Simulation summary

| crystal | case | method | remark | result |
|---|---|---|---|---|
| the reaction Rh(acac)(cod)* + O* → Rh(CH3C(O)CHC(CH2)O)(cod)* + OH* on Rh(100) | acac: acetylacetonate, cod: 1,5-cyclooctadiene | harmonic transition-state theory on optB88-vdW//rev-vdW-DF2 | the same calculation in rev-vdW-DF2 missed its lab check on barriers | log10 of the forward rate constant in s⁻¹ (200 °C, per site at unit coverages) 2.9; log10 of the forward rate constant in s⁻¹ (300 °C, per site at unit coverages) 4.6; log10 of the forward rate constant in s⁻¹ (400 °C, per site at unit coverages) 5.8 |
| CN* dissociation to C* and N* on the Ir(111) surface in the presence of preadsorbed nitrogen (5.8 atoms/nm²) | surface cell area 1.03 nm² | harmonic transition-state theory on r2SCAN+rVV10//rev-vdW-DF2 | the same calculation in rev-vdW-DF2 missed its lab check on clean surfaces' barriers; the barrier may be too high, as the path starts above the reactants' lowest state | log10 of the forward rate constant in s⁻¹ (200 °C) -17.3; log10 of the forward rate constant in s⁻¹ (300 °C) -12.2; log10 of the forward rate constant in s⁻¹ (400 °C) -8.6; log10 of the backward rate constant in s⁻¹ (300 °C, per site at unit coverages) -1.2 |